AgIrTe4 (P21/c, #14) was studied in r²SCAN, where its volume per atom equals 26 Å3/atom.

Within r2SCAN+rVV10, Bi2S (P-3m1, #164) is found to have a volume per atom of 30 Å3/atom.